{"formula": "orthorhombic WO2F2", "sg": "Cmcm, orthorhombic", "xc": "RPBE//rev-vdW-DF2", "remark": "not checked against measurements; has imaginary modes", "ΔGf at 200 °C (harmonic phonons) relative to solid W, O2(g) at 1 bar and F2(g) at 1 bar [eV per atom]": -1.978, "ΔGf at 300 °C (harmonic phonons) relative to solid W, O2(g) at 1 bar and F2(g) at 1 bar [eV per atom]": -1.912, "ΔGf at 400 °C (harmonic phonons) relative to solid W, O2(g) at 1 bar and F2(g) at 1 bar [eV per atom]": -1.847}
{"formula": "Si-N bond-breaking step in wet etching of hydrogen-rich nitride or polysilazane by water alone (cluster model SiH3-NHSiH3)", "case": "model with 3 extra explicit waters, reacting associatively in pure water", "xc": "ωB97M-V/C-PCM//B3LYP-D4", "remark": "this method missed its lab check", "reactant-complex free energy at 25 °C, referenced to the free reactants [kJ/mol]": 28.7, "free energy of TS1 with respect to the isolated reactants at 25 °C (Si–O formation with 4 H transfers) [kJ/mol]": 102.5, "Gibbs free energy of the first intermediate (adduct) relative to the separated reactants at 25 °C [kJ/mol]": 7.4, "free energy of the second transition state (formation of the Si–O bond) relative to the isolated reactants at 25 °C [kJ/mol]": 90.9, "Gibbs free energy of the second intermediate (adduct) relative to the separated reactants at 25 °C [kJ/mol]": 74.3, "Gibbs free energy of the product complex relative to the separated reactants at 25 °C [kJ/mol]": -0.6}
{"formula": "Ta replacing Si at the (112)[1-10] STGB in C11b MoSi2", "case": "solute at the most compressed Si site of the GB, 1 atom per 0.82 nm²", "xc": "r²SCAN", "remark": "not checked against measurements", "solute segregation energy, referenced to a substitutional site in bulk MoSi2 (negative values favour segregation) [eV]": -0.26}
{"formula": "the reaction SiI2N(CH3)2* → N(CH3)2* + SiI2* on Si-terminated tetragonal WSi2(112)", "xc": "harmonic transition-state theory on r2SCAN+rVV10//rev-vdW-DF2", "remark": "the same calculation in rev-vdW-DF2 missed its lab check on barriers", "decadic logarithm of the forward rate coefficient in s⁻¹ at 200 °C": 10.6, "decadic logarithm of the forward rate coefficient in s⁻¹ at 300 °C": 11.1, "decadic logarithm of the forward rate coefficient in s⁻¹ at 400 °C": 11.4}
{"formula": "otherwise H-terminated Si(001)-2×1", "case": "band of the bend of SiH bonded to two Si (mixed with the bend of H bonded to two Si; the lower in wavenumber of 2 such; one mode per cell) at the reacting site after the step Cl* + H* → HCl(g) (with both atoms from the first of two neighbouring top atoms that aren't dimerised (SiH-Cl and SiH-H); each site atom also has an outer H), in-plane cell area of 2.4 nm²", "xc": "GGA-PBEsol", "remark": "not checked against measurements; the product may have lower forms; rough, from few k-points", "IR band intensity per simulation cell (sum over both field directions parallel to the surface) [km/mol]": 240}
{"formula": "gaseous ZrCp", "case": "name: (cyclopentadienyl)zirconium", "xc": "r2SCAN-D4//ωB97X-D3(BJ)", "remark": "not checked against measurements; a ground state's spin is unsure", "vertical IP [eV]": 5.49, "first adiabatic ionization energy [eV]": 5.50, "VEA [eV]": 0.61, "EA_ad [eV]": 0.65}
{"formula": "wurtzite AlN", "case": "(0001) film at +3% biaxial strain, single domain", "xc": "r²SCAN", "remark": "not checked against measurements", "piezoelectric coefficient e33 [C m⁻²]": 2.08, "piezoelectric coefficient e31 [C m⁻²]": -0.42, "piezoelectric coefficient e15 [C m⁻²]": -0.10, "effective piezoelectric stress coefficient e31,f of a clamped film [C m⁻²]": -1.14}
{"formula": "gas-phase reaction Ru(EtCp)Me(CO)2 → RuMe(CO)2 + EtCp", "xc": "a collision-limit estimate on r2SCAN-D4//PBE0-D3(BJ)", "remark": "not checked against measurements", "log10 of the upper limit to the high-pressure-limit rate constant (s⁻¹) at 200 °C": -21.8, "log10 of the upper limit to the high-pressure-limit rate constant (s⁻¹) at 300 °C": -14.2, "log10 of the upper limit to the high-pressure-limit rate constant (s⁻¹) at 400 °C": -8.9}